amorphous gallium-zinc oxide (5:1 Ga:Zn), O atom (bonded to 2 Ga and 2 Zn; 2.45 Å from the defect) at an O vacancy (charge +2; the missing O was bonded to 4 Ga; nearest metals Ga at 2.0 Å, Ga at 2.1 Å, Ga at 2.3 Å, Ga at 2.4 Å and Ga at 3.6 Å) by r²SCAN (remark: such values missed their lab check; a learned potential made the glass; the sign means little, as η is near 1) -> ¹⁷O NMR quadrupolar coupling parameter C_Q 3.75 MHz, EFG tensor asymmetry 0.98
amorphous Ga-Zn oxide (Ga:Zn = 1:2), O atom (bonded to 2 Ga and 2 Zn; 3.73 Å from the defect) at an O vacancy (charge +2; the missing O was bonded to 4 Zn; nearest metals Zn at 2.2 Å, Zn at 2.6 Å, Zn at 2.8 Å, Ga at 3.1 Å and Zn at 3.3 Å) by HSE06 on r2SCAN geometries (remark: such values missed their lab check; a learned potential made the glass; includes a lasting rearrangement of the glass) -> ¹⁷O NMR quadrupolar coupling parameter C_Q 2.34 MHz
amorphous indium gallium zinc oxide with an atomic ratio of In:Ga:Zn = 10:1:1, O atom (bonded to 2 In and 2 Zn; 2.75 Å from the defect) at interstitial H (charge -1; as H on metal; nearest metals Zn at 1.8 Å, In at 1.9 Å, In at 2.9 Å, In at 3.3 Å and In at 3.4 Å) by LAK on r2SCAN geometries (remark: such values missed their lab check; a learned potential made the glass; the structure isn't a minimum in HSE06; usually not the lowest form at this charge) -> ¹⁷O NMR quadrupolar coupling parameter C_Q 2.46 MHz
amorphous indium-zinc oxide (1:1 In:Zn), O atom (bonded to 2 In and 2 Zn; 2.86 Å from the defect) at an O vacancy with one H 2.0 Å away (charge -1; as H on metal; the missing O was bonded to 1 In and 3 Zn; the metals nearest to the vacant site are In at 1.6 Å, Zn at 1.9 Å, Zn at 2.1 Å, Zn at 2.6 Å and Zn at 3.3 Å) by LAK on r2SCAN geometries (remark: such values missed their lab check; a learned potential made the glass; it may ionize in a larger cell; metals trap two of the electrons, and in HSE06 such forms are almost never as stable as charge +1) -> ¹⁷O NMR quadrupolar coupling parameter C_Q 1.20 MHz
amorphous indium gallium zinc oxide with an atomic ratio of In:Ga:Zn = 2:3:1, O atom (bonded to 1 In, 1 Ga and 1 Zn at 1.81 to 2.06 Å), pristine, quenched model 7 by r2SCAN with semicore states (remark: such values missed their lab check; a learned potential made the glass) -> ¹⁷O NMR quadrupolar coupling parameter C_Q 5.14 MHz
amorphous gallium-zinc oxide (1:1 Ga:Zn), O atom (bonded to 1 Ga and 2 Zn; 3.76 Å from the defect) at interstitial H (charge +1; as a hydroxyl; nearest metals Ga at 2.4 Å, Zn at 2.5 Å, Ga at 2.6 Å, Zn at 3.1 Å and Zn at 3.1 Å) by HSE06 on r2SCAN geometries (remark: such values missed their lab check; a learned potential made the glass; includes a lasting rearrangement of the glass) -> ¹⁷O NMR quadrupolar coupling parameter C_Q 5.38 MHz
amorphous indium gallium zinc oxide with an atomic ratio of In:Ga:Zn = 3:1:1, O atom (bonded to 3 In at 2.03 to 2.10 Å), pristine, quenched model 8 by r2SCAN with semicore states (remark: such values missed their lab check; a learned potential made the glass) -> ¹⁷O NMR quadrupolar coupling parameter C_Q 4.23 MHz
amorphous indium-gallium oxide (1:1 In:Ga), O atom (bonded to 1 In and 2 Ga; 3.07 Å from the defect) at an O vacancy with one H 2.6 Å away (charge -1; as H on metal; the missing O was bonded to 2 In and 1 Ga; the metals nearest to the vacant site are Ga at 1.6 Å, In at 1.9 Å, In at 2.0 Å, Ga at 3.6 Å and In at 3.7 Å) by HSE06 on r2SCAN geometries (remark: such values missed their lab check; a learned potential made the glass; metals trap two of the electrons, and in HSE06 such forms are almost never as stable as charge +1) -> ¹⁷O NMR quadrupolar coupling parameter C_Q 6.04 MHz
amorphous Ga-Zn oxide (Ga:Zn = 2:1), O atom (bonded to 3 Ga; to 2 Ga and 1 Zn without the defect; 2.98 Å from the defect) at an O vacancy holding two H (charge +2; as one H on metal and a hydroxyl; the missing O was bonded to 2 Ga and 1 Zn; nearest metals Ga at 1.7 Å, Zn at 2.0 Å, Ga at 2.5 Å, Zn at 2.9 Å and Ga at 3.1 Å) by HSE06 on r2SCAN geometries (remark: such values missed their lab check; a learned potential made the glass; includes a lasting rearrangement of the glass) -> ¹⁷O NMR quadrupolar coupling parameter C_Q 5.27 MHz
amorphous In-Ga-Zn oxide (In:Ga:Zn = 5:1:6), O atom (bonded to 2 In, 1 Ga and 1 Zn; 3.85 Å from the defect) at an O vacancy holding one H (charge -1; as H on metal; the missing O was bonded to 4 In; nearest metals In at 1.5 Å, In at 2.1 Å, In at 2.2 Å, In at 2.5 Å and Zn at 3.7 Å) by r²SCAN (remark: such values missed their lab check; a learned potential made the glass; it may ionize in a larger cell; metals trap two of the electrons, and in HSE06 such forms are almost never as stable as charge +1) -> ¹⁷O NMR quadrupolar coupling parameter C_Q -2.82 MHz, EFG tensor asymmetry 0.53
amorphous indium-gallium oxide (1:5 In:Ga), O atom (bonded to 3 Ga; 2.59 Å from the defect) at an O vacancy holding one H (charge -1; as H on metal; the missing O was bonded to 1 In and 2 Ga; nearest metals Ga at 1.7 Å, In at 1.9 Å, Ga at 2.1 Å, Ga at 3.1 Å and Ga at 3.6 Å) by r²SCAN (remark: such values missed their lab check; a learned potential made the glass; metals trap two of the electrons, and in HSE06 such forms are almost never as stable as charge +1) -> ¹⁷O NMR quadrupolar coupling parameter C_Q 5.12 MHz, EFG tensor asymmetry 0.51
amorphous indium-zinc oxide (2:1 In:Zn), O atom (bonded to 3 In and 1 Zn; 3.70 Å from the defect) at an O vacancy (charge 0; the missing O was bonded to 4 In; nearest metals In at 1.4 Å, In at 2.0 Å, In at 2.4 Å, In at 2.8 Å and Zn at 3.7 Å) by r²SCAN (remark: such values missed their lab check; a learned potential made the glass) -> ¹⁷O NMR quadrupolar coupling parameter C_Q 1.14 MHz, EFG tensor asymmetry 0.47
amorphous InGaZnO4, O atom (bonded to 1 In, 2 Ga and 1 Zn; to 1 In, 2 Ga and 2 Zn without the defect; 3.96 Å from the defect) at an O vacancy with one H 2.3 Å away (charge -1; as H on metal; the missing O was bonded to 3 In and 1 Ga; the metals nearest to the vacant site are In at 1.9 Å, In at 1.9 Å, Ga at 2.1 Å, In at 2.6 Å and Ga at 3.6 Å) by HSE06 on r2SCAN geometries (remark: such values missed their lab check; a learned potential made the glass; it may ionize in a larger cell; metals trap two of the electrons, and in HSE06 such forms are almost never as stable as charge +1) -> ¹⁷O NMR quadrupolar coupling parameter C_Q 2.59 MHz
amorphous In-Ga-Zn oxide (In:Ga:Zn = 3:2:1), O atom (bonded to 2 In and 1 Ga; to 2 In, 1 Ga and 1 Zn without the defect; 3.64 Å from the defect) at interstitial H (charge -1; as a hydroxyl; nearest metals Ga at 2.3 Å, Ga at 2.5 Å, In at 2.6 Å, In at 3.1 Å and In at 3.2 Å) by LAK on r2SCAN geometries (remark: such values missed their lab check; a learned potential made the glass; metals trap two of the electrons, and in HSE06 such forms are almost never as stable as charge +1; includes a lasting rearrangement of the glass) -> ¹⁷O NMR quadrupolar coupling parameter C_Q -4.14 MHz
amorphous indium gallium zinc oxide with an atomic ratio of In:Ga:Zn = 1:4:1, O atom (bonded to 3 Ga; 2.62 Å from the defect) at interstitial H (charge -1; as a hydroxyl; nearest metals Zn at 2.4 Å, Ga at 2.4 Å, Ga at 2.4 Å, Ga at 2.5 Å and Ga at 2.7 Å) by r²SCAN (remark: such values missed their lab check; a learned potential made the glass; metals trap two of the electrons, and in HSE06 such forms are almost never as stable as charge +1; includes a lasting rearrangement of the glass) -> ¹⁷O NMR quadrupolar coupling parameter C_Q 6.31 MHz, EFG tensor asymmetry 0.28
amorphous indium-gallium oxide (1:2 In:Ga), O atom (bonded to 2 In and 1 Ga at 1.86 to 2.14 Å), pristine, quenched model 8 by LAK on r2SCAN geometries (remark: such values missed their lab check; a learned potential made the glass) -> ¹⁷O NMR quadrupolar coupling parameter C_Q 5.58 MHz
amorphous Ga$_{2}$O$_{3}$, O atom (bonded to 3 Ga; to 4 Ga without the defect; 2.35 Å from the defect) at interstitial H (charge -1; as H on metal; nearest metals Ga at 1.5 Å, Ga at 2.2 Å, Ga at 2.7 Å, Ga at 2.8 Å and Ga at 2.9 Å) by r²SCAN (remark: such values missed their lab check; a learned potential made the glass; usually not the lowest form at this charge) -> ¹⁷O NMR quadrupolar coupling parameter C_Q 3.60 MHz, EFG tensor asymmetry 0.75
amorphous gallium-zinc oxide (1:5 Ga:Zn), O atom (bonded to 1 Ga and 2 Zn; 3.18 Å from the defect) at an O vacancy holding one H (charge +1; as H on metal; the missing O was bonded to 4 Zn; nearest metals Zn at 1.9 Å, Zn at 2.0 Å, Zn at 2.0 Å, Zn at 2.4 Å and Zn at 3.1 Å) by LAK on r2SCAN geometries (remark: such values missed their lab check; a learned potential made the glass) -> ¹⁷O NMR quadrupolar coupling parameter C_Q 4.22 MHz
amorphous indium-gallium oxide (2:1 In:Ga), O atom (bonded to 2 In and 2 Ga; to 3 In and 2 Ga without the defect; 2.85 Å from the defect) at interstitial H (charge -1; as a hydroxyl; nearest metals Ga at 2.6 Å, In at 2.7 Å, In at 2.7 Å, In at 2.8 Å and Ga at 3.0 Å) by LAK on r2SCAN geometries (remark: such values missed their lab check; a learned potential made the glass; it may ionize in a larger cell; metals trap two of the electrons, and in HSE06 such forms are almost never as stable as charge +1) -> ¹⁷O NMR quadrupolar coupling parameter C_Q -3.02 MHz
amorphous indium gallium zinc oxide with an atomic ratio of In:Ga:Zn = 1:3:6, O atom (bonded to 1 In and 2 Ga; to 1 In, 2 Ga and 1 Zn without the defect; 3.69 Å from the defect) at interstitial H (charge +1; as a hydroxyl; nearest metals Zn at 2.3 Å, Zn at 2.4 Å, Zn at 2.5 Å, Zn at 2.6 Å and In at 2.8 Å) by r²SCAN (remark: such values missed their lab check; a learned potential made the glass; includes a lasting rearrangement of the glass) -> ¹⁷O NMR quadrupolar coupling parameter C_Q 4.35 MHz, EFG tensor asymmetry 0.85
amorphous indium gallium zinc oxide with an atomic ratio of In:Ga:Zn = 2:1:3, O atom (bonded to 2 In, 1 Ga and 1 Zn; 3.07 Å from the defect) at an O vacancy holding one H (charge +1; as H on metal; the missing O was bonded to 2 In and 2 Zn; nearest metals Zn at 2.0 Å, In at 2.3 Å, In at 2.3 Å, Zn at 3.0 Å and Zn at 3.1 Å) by LAK on r2SCAN geometries (remark: such values missed their lab check; a learned potential made the glass) -> ¹⁷O NMR quadrupolar coupling parameter C_Q -2.72 MHz
amorphous In-Zn oxide (In:Zn = 1:3), O atom (bonded to 2 In and 2 Zn; to 1 In and 3 Zn without the defect; 2.84 Å from the defect) at interstitial H (charge -1; as a hydroxyl; nearest metals Zn at 2.5 Å, Zn at 2.6 Å, Zn at 2.7 Å, Zn at 2.7 Å and Zn at 2.8 Å) by HSE06 on r2SCAN geometries (remark: such values missed their lab check; a learned potential made the glass; it may ionize in a larger cell; metals trap two of the electrons, and in HSE06 such forms are almost never as stable as charge +1; includes a lasting rearrangement of the glass) -> ¹⁷O NMR quadrupolar coupling parameter C_Q -0.71 MHz
amorphous indium gallium zinc oxide with an atomic ratio of In:Ga:Zn = 2:1:2, O atom (bonded to 2 In and 1 Ga; 2.85 Å from the defect) at interstitial H (charge -1; as a hydroxyl; nearest metals Zn at 2.6 Å, In at 2.6 Å, In at 2.9 Å, In at 2.9 Å and In at 3.0 Å) by HSE06 on r2SCAN geometries (remark: such values missed their lab check; a learned potential made the glass; it may ionize in a larger cell; metals trap two of the electrons, and in HSE06 such forms are almost never as stable as charge +1) -> ¹⁷O NMR quadrupolar coupling parameter C_Q 4.80 MHz
amorphous In-Ga-Zn oxide (In:Ga:Zn = 4:1:1), O atom (bonded to 3 In and 1 Zn; 3.73 Å from the defect) at interstitial H (charge +1; as a hydroxyl; nearest metals Ga at 2.6 Å, In at 2.6 Å, In at 2.8 Å, In at 3.0 Å and In at 3.3 Å) by HSE06 on r2SCAN geometries (remark: such values missed their lab check; a learned potential made the glass; the structure isn't a minimum in HSE06; includes a lasting rearrangement of the glass) -> ¹⁷O NMR quadrupolar coupling parameter C_Q -2.74 MHz